Simulation summary

The V_Mg defect in MgCN2 (space group P63/mmc, hexagonal) was studied in hybrid DFT (HSE06) (remark: further charges may be stable), where its (0/-1) CTL above the VBM equals 0.49 eV and its (0/-1) CTL below the CBM equals 4.48 eV. The Mn_Hf defect in BaHf2O5 (space group C2/m, monoclinic) (Wyck. 4i, x/a = 0.46, y/b = 0, z/c = 0.29) was studied in r²SCAN with HSE06 band edges (remark: further charges may be stable), where its (-1/-2) CTL above the VBM equals 3.37 eV and its (-1/-2) CTL below the CBM equals 1.74 eV.